{"formula": "acetic acid adsorbed on a free monolayer of MoS2", "case": "0.72 intact molecules per nm²", "xc": "HSE06-D3//r²SCAN+rVV10", "remark": "not checked against measurements", "electronic adsorption energy ΔE_ads, exothermic negative [eV]": -0.38}
{"formula": "monoclinic HfO2", "sg": "P21/c", "case": "N on O's site next to N on O's site, charge +1, spin 1/2, on the O site with 3 Hf at a mean 2.08 Å and the O site with 3 Hf at a mean 2.08 Å, about C1 symmetry, nucleus: Hf with 6 O at 2.06 to 2.27 Å and 1 N at 2.20 Å, 3.01 Å from the atom with the most spin", "xc": "hybrid DFT (HSE06)", "remark": "the isotropic part lacks core polarization", "isotropic hyperfine coupling constant of ¹⁷⁷Hf [MHz]": 88.5, "dipolar ¹⁷⁷Hf hyperfine coupling constant T (A∥ = a_iso + 2T) [MHz]": 5.69}
{"formula": "hexagonal PtPb", "case": "r2SCAN-optimized geometry", "xc": "LAK", "ρ₀λ product along a (constant mean free path approximation) [×10⁻¹⁶ Ω m²]": 8.84, "ρ₀λ product along c (constant mean free path approximation) [×10⁻¹⁶ Ω m²]": 15.3, "constant-mean-free-path ρλ (harmonic mean over the three principal axes) [×10⁻¹⁶ Ω m²]": 10.3}
{"formula": "TiAl₃ (titanium trialuminide)", "sg": "I4/mmm", "case": "Fᵢ migration, direction of minimum diffusion coefficient: [001]", "xc": "PBEsol + harmonic transition-state theory on rescaled r²SCAN geometries and vibrations", "remark": "not checked against measurements", "log10 of the diffusion coefficient in m²/s at 100 °C": -14.5, "log10 of the diffusion coefficient in m²/s at 400 °C": -10.9, "log10 of the diffusion coefficient in m²/s at 800 °C": -9.2, "apparent activation energy of the diffusion coefficient at 400 °C [eV]": 0.60, "log₁₀ of the diffusivity prefactor in m²/s at 400 °C": -6.4}
{"formula": "Ge(100)-(2×1), with one H on each dimer atom", "case": "etch step (*Ge)2GeF2 + H2O(g) → (*Ge)GeF2(OH) + *GeH (H2O breaking the Ge-Ge back bond; once the site has reacted with 1 HF), 1.28 nm² cell", "xc": "transition-state theory on r²SCAN+rVV10", "remark": "this method missed its lab check on barriers", "base-10 logarithm of the reaction rate in s⁻¹ per unoccupied site, starting from the gaseous reactant at 1 Torr and 25 °C": -16.5, "base-10 logarithm of the reaction rate in s⁻¹ per unoccupied site, starting from the gaseous reactant at 1 Torr and 250 °C": -8.3, "base-10 logarithm of the reaction rate in s⁻¹ per unoccupied site, starting from the gaseous reactant at 1 Torr and 600 °C": -3.8, "log10 of the rate constant in s⁻¹ for reaction from the adsorbed state at 25 °C": -13.0, "log10 of the rate constant in s⁻¹ for reaction from the adsorbed state at 250 °C": -2.6, "log10 of the rate constant in s⁻¹ for reaction from the adsorbed state at 600 °C": 3.0}
{"formula": "vacant O site in low-density amorphous InGaZnO₄ (mass density 4.75 g/cm³)", "case": "mean of O bonded to 1 In and 2 Zn", "xc": "DFT (r2SCAN)", "remark": "a learned potential made the glass; not checked against measurements", "energy relative to the average O site, charge +2 [eV]": -0.25}
{"formula": "the aqueous cleavage of the Si-N bond of Si(NHSiH3)2(OH)-NHSiH3 (a cluster model of silicon nitride) by F⁻", "case": "3 further explicit waters, etchant at 1 mol/L, associative path", "xc": "PBE0-D3(BJ)/SMD//B3LYP-D4", "remark": "this method missed its lab check; ωB97M-V's Si-N barriers are far below those from measured etch rates", "free energy of activation ΔG_act (25 °C, max. rise from reactants or any prior minimum) [kJ/mol]": 69.1, "log10(k_Eyring/s⁻¹) per bond at 25 °C with 1 mol/L etchant": 0.7}
{"formula": "α-cristobalite SiO₂(101) terminated by 4.9 non-geminal single silanol groups per nm²", "case": "reaction O-Si(nPr)Cl2* + H2O + H2O → O-Si(nPr)Cl(OH)* + HCl + H2O (co-reactant's ligand exchange; following O-H* + Si(nPr)Cl3 → O-Si(nPr)Cl2* + HCl; the grafted Si is bonded to one O of the surface), 1.63 nm² supercell", "xc": "r²SCAN+rVV10", "remark": "this method missed its lab check on barriers; a higher saddle may lie on the way; a lower path may exist", "activation barrier relative to the adsorbed state [eV]": 0.93, "ΔETS with reactants at infinite separation as reference [eV]": -0.34, "reverse reaction barrier relative to the adsorbed product state [eV]": 0.79, "overall reaction barrier, maximum energy rise from any state to a subsequent state, including product desorption [eV]": 1.02}
{"formula": "HCO adsorbed on Rh(111) with a precoverage of 4.0 CHC nm⁻²", "case": "supercell area of 1.01 nm²", "xc": "rev-vdW-DF2", "remark": "this method missed its lab check on clean surfaces; the surface itself rearranges; the layer rearranges into a lower form than its reference; an adsorbed state may be short-lived", "change in adsorbate binding energy from the clean surface (positive = weakened, negative = strengthened) [eV]": 0.10}
{"formula": "Ir(111)-mediated dissociation AlH(N(CH₃)₃)_ad → Al(N(CH₃)₃)_ad + H_ad", "xc": "r²SCAN+rVV10//rev-vdW-DF2", "remark": "this method puts whole depositions too far uphill; a bond is so stretched that an adsorbate may be little more than its pieces", "reaction energy relative to isolated adsorbed species, without coadsorbate interactions [eV]": 0.03}
{"formula": "rutile TiO2 with 1 Hf for Ti in 8 formula units", "case": "(110) film at -2% biaxial strain, space group C2/m, the ideal rutile cell's axes a ≤ b", "xc": "r²SCAN+rVV10", "remark": "not checked against measurements; for one orientation of the dopants", "a [Å]": 4.601, "cell length b [Å]": 4.601, "c [Å]": 2.927, "volume per formula unit [Å^3]": 30.98, "maximum angular distortion of the unit cell from 90° [°]": 1.3}
{"formula": "Mg and Ti co-doped wurtzite AlN (16.7% and 16.7% of cation sites, respectively)", "case": "(0001)-oriented film at +3% biaxial strain, single Al₃₂Mg₈Ti₈N₄₈ special quasirandom structure", "xc": "DFT-LDA", "remark": "not checked against measurements", "lattice constant a [Å]": 3.263, "lattice parameter c [Å]": 4.755}